{"formula": "CaMgBi", "case": "film with its surfaces parallel to the (100) planes, roughly 9 angstroms thick, using the ordered phase's crystallographic axes", "xc": "PBEsol", "unit-cell edge length a [angstrom]": 4.503, "unit-cell edge length b [angstrom]": 16.31, "avg. NN distance rNN [angstrom]": 3.128, "geometric thickness (center to center of the outermost atoms) [angstrom]": 7.020}
{"formula": "titanite-type CaAlSiO4F", "case": "silicon-site indium, 1/4 substitution", "xc": "MVS", "net spin magnetic moment per cell [μB]": 1, "highest spin magnetic moment among all atomic sites [μB]": 0.365}
{"formula": "monoclinic Ba3Ag2Sn2(0 1 0) slab", "sg": "No. 12", "case": "slab thickness = 7.4 Å", "xc": "r2SCAN+SOC", "workfunction [eV]": 2.9}
{"formula": "hexagonal GaAl2C", "sg": "No. 194", "xc": "r2SCAN", "unit-cell edge length a [angstrom]": 3.052, "c lattice constant [angstrom]": 13.24}
{"formula": "Sr2BiI", "case": "film with its surfaces parallel to the (11-20) planes, roughly 10 angstroms thick, using the ordered phase's crystallographic axes", "xc": "r2SCAN", "valence band maximum below the vacuum level [eV]": 3.7}
{"formula": "Sn2GeSi", "sg": "Cm", "xc": "r2SCAN", "remark": "doubtful: the average over energy may be far from the value at the Fermi level itself, and can even change the other way", "density of states N(E) averaged over approximately EF ± 0.4 eV [states/eV per atom]": 0.042}
{"formula": "Ti2SnO6", "sg": "P-31m", "case": "(11-20) surface, 10.0 Å film", "xc": "r2SCAN+D3(BJ)-ATM", "electron affinity [eV]": 5.1}
{"formula": "tetragonal CrPd14Te", "sg": "No. 123", "case": "neutral palladium monovacancy (site 4 of 5), 32-site supercell, all Δμ = 0 relative to the elemental phases", "xc": "OFR2", "remark": "doubtful: it includes the strain energy of another functional's geometry", "defect formation energy [eV]": 0.7}